Simulation summary

crystal; symmetry; method; result; experiment
LaRhS3; Pnma; DFT (r2SCAN); "elastic constant (C11) 126 GPa; elastic constant (C12) 65.3 GPa; elastic constant (C13) 85.5 GPa; elastic constant (C22) 214 GPa; elastic constant (C23) 61.5 GPa; elastic constant (C33) 140 GPa"; -
CuPdSe2; P-1; DFT (r2SCAN); "mean Bader charge (Cu) 0.47 e; mean Bader charge (Pd) 0.16 e; mean Bader charge (Se) -0.31 e"; -
C4H10ClNO; P-1; hybrid DFT (HSE06); "calculated least direct gap 7.06 eV; calculated band gap with spin-orbit coupling 6.90 eV"; -
La3RhO7; Cmcm; DFT (r2SCAN); "energy above hull 23 meV/atom; cohesive energy 6.19 eV/atom; density 6.64 g/cm³"; -
CaAsO2Br; P21/m; r2SCAN shifted to the HSE06 gap; "refractive index at 589 nm (at 30° from a) 1.90; refractive index at 589 nm (at 16° from c) 1.98; refractive index at 589 nm (along b) 2.05"; -
Ni2AsSe2; P63/mmc; r2SCAN+rVV10; "field gradient Vzz (Ni) 0.08 ×10²¹ V/m²; field gradient's asymmetry (Ni) 0.00; quadrupole coupling size (Ni) 0.323 MHz; highest NQR line (Ni) 0.161 MHz; field gradient Vzz (As) 11.6 ×10²¹ V/m²; field gradient's asymmetry (As) 0.00"; -
cubic zinc nitride; -; DFT (r2SCAN); distance to the next valence band 0.00 eV; -
MgV4Ru5; P4/mmm; DFT (r2SCAN); "mean Bader charge (Mg) 1.57 e; mean Bader charge (V) 1.14 e; mean Bader charge (Ru) -1.23 e"; -
NiAs-type zirconium monotelluride; -; DFT (r2SCAN); "colour CIELAB (L*) 76; colour CIELAB (a*) 0.00; colour CIELAB (b*) 3; colour CIELAB (C*) 3"; -
La4Ru2Rh; Fdd2; DFT (r2SCAN); resistivity times mean free path along worst axis 42.0 ×10⁻¹⁶ Ω m²; -
FrNa2NbSe4; I-42m; r2SCAN+rVV10; distance to the next valence band 0.00 eV; -
Mg2Pd5InSi2; P4/mbm; DFT (r2SCAN); "field gradient Vzz (Mg) -0.84 ×10²¹ V/m²; field gradient's asymmetry (Mg) 0.67; quadrupole coupling size (Mg) 4.03 MHz; highest NQR line (Mg) 1.13 MHz; field gradient Vzz (In) -1.18 ×10²¹ V/m²; field gradient's asymmetry (In) 0.00"; -
Cu2TcI6; R-3; r2SCAN+rVV10; volume 31.7 Å³ per atom; -
SrY4Rh5; P4/mmm; DFT (r2SCAN); "shear modulus 32.6 GPa; Young's modulus 88.0 GPa; Poisson ratio 0.35; density 7.73 g/cm³; hydrostatic bulk modulus 98.3 GPa; universal anisotropy index 0.02"; -
Mg2Zr2Ag; I4/mmm; DFT (r2SCAN); "shear modulus 36.3 GPa; Young's modulus 92.8 GPa; Poisson ratio 0.28; density 5.33 g/cm³; hydrostatic bulk modulus 69.9 GPa; universal anisotropy index 1.2"; -
Co4PtGa5; P4/mmm; DFT (r2SCAN); largest spin moment within a sphere 0.94 μB; -
CaIrGaSn; Cmc21; DFT (r2SCAN); "shear modulus 40.1 GPa; Young's modulus 103 GPa; Poisson ratio 0.28; density 8.46 g/cm³; hydrostatic bulk modulus 74.0 GPa; universal anisotropy index 1.0"; -
KGdSeS; R3m; r2SCAN+rVV10 shifted to the HSE06 gap; "onset of direct absorption at 1 per μm 3.47 eV; calculated onset above band gap 0.56 eV; onset of direct absorption at 10 per μm 3.59 eV; direct absorption at 589 nm 0.00 per μm; efficiency of an ideal solar cell 0.5 μm thick by direct absorption 1.2 %"; -
La3Ni2Rh7; R-3m; DFT (r2SCAN); "electrons per atom (filled shells, Rh 4d) 8.3; band centre from the Fermi level (filled shells, Rh 4d) -2.41 eV"; -
Na2LiCeI6; R3; r2SCAN+U; "distance to the next valence band of its spin 0.50 eV; distance to the valence top of the other spin 0.48 eV"; -
Ni3Pt; Pmmm; DFT (r2SCAN); "magnetisation 0.69 T; spin polarisation at Fermi level -74 %"; Ni0.75Pt0.25 (alloy): saturation moment per atom = 0.44 μB
Nb2NiS4; Pnnm; DFT (r2SCAN); volume 16.6 Å³ per atom; -
Cs2UOBr5; I4mm; r2SCAN+U; "electron density of states mass 28 m_e; effective density of conduction states at 300 K 3.7e+21 per cm³; distance to the next conduction band of its spin 0.00 eV; hole density of states mass 24 m_e; effective density of valence states at 300 K 2.9e+21 per cm³; distance to the next valence band of its spin 0.50 eV"; -
Ba2SrCu2HgO6; P4/mmm; r2SCAN shifted to the HSE06 gap; "refractive index at long wavelengths 2.30; electronic permittivity 5.28; refractive index at 589 nm 2.67; birefringence at long wavelengths 0.252; birefringence at 589 nm 0.656; onset of direct absorption at 1 per μm 2.60 eV"; -
TaCoAl; P-62m; DFT (r2SCAN); "nearest neighbours (Co–Al) 2.41 Å; nearest neighbours (Ta–Co) 2.63 Å"; -
LuSe2Br2; P-1; r2SCAN + SOC; "valence spin splitting 0.00 meV; valence spin splitting coefficient α 0.00 eV Å; conduction spin splitting 0.00 meV; conduction spin splitting coefficient α 0.00 eV Å"; -
ScCuGa5; P4/mmm; DFT (r2SCAN); "shear modulus 30.6 GPa; Young's modulus 81.9 GPa; Poisson ratio 0.34; density 6.51 g/cm³; hydrostatic bulk modulus 85.5 GPa; universal anisotropy index 0.56"; -
zinc (Zn); P63/mmc; DFT (r2SCAN); volume 14.7 Å³ per atom; -
Cu2PdAl; F-43m; DFT (r2SCAN); formation energy -0.39 eV per atom; -
AuSn4; I41/a; DFT (r2SCAN); nearest neighbours (Au–Sn) 2.90 Å; -
HgPu2O2; I4/mmm; DFT (r2SCAN); "mean Bader basin volume (Hg) 34.1 Å³; mean Bader basin volume (Pu) 20.4 Å³; mean Bader basin volume (O) 12.4 Å³"; -
CsTmCdTe3; Cmcm; r2SCAN+rVV10; distance to the next valence band 0.06 eV; -